With RPBE//rev-vdW-DF2, we obtain for the reaction CH3O* → CH3* + O* on Si-terminated NiSi2(111) (remark: not checked against measurements) a ΔEr (each adsorbed species calculated separately) of -0.24 eV.
With HSE06, we obtain for a vacancy of O next to a vacancy of O in α-quartz SiO2 (P3221) (charge -1, spin 1/2, about C2 symmetry, nucleus: Si with 3 O at 1.66 to 1.68 Å and 1 Si at 2.53 Å, 2.53 Å from the atom with the most spin, mean of 2 alike) a spin-up minus spin-down electron count in the atom's Voronoi cell of 0.204 electrons, a site-projected net spin of s character (PAW sphere) of 0.056 electrons, a p-orbital spin population in the atom's PAW sphere of 0.046 electrons and a d-projected spin magnetization within the atom's PAW sphere of 0.006 electrons.
Calculations on the reaction MoOF4 → MoOF4* (in which the surface's Si-H bond parts) on Si(100)-(2×1):H with one H per dimer atom (lateral cell area: 1.18 nm²) with HSE06-D3(BJ)//r²SCAN+rVV10 (remark: not checked against measurements; other bonds change too; the path was followed in a higher electronic state) yield a final-state energy with products adsorbed, relative to reactants at infinite separation of -1.58 eV.
Calculations on the gas-phase dissociative electron attachment e⁻ + Rh(MeCp)(C4H6) → Rh(C4H6) + MeCp⁻ (ligand: butadiene) with PBE0-D3(BJ)//ωB97X-D3(BJ) (remark: not checked against measurements) yield a 0 K thermochemical threshold energy of 2.74 eV.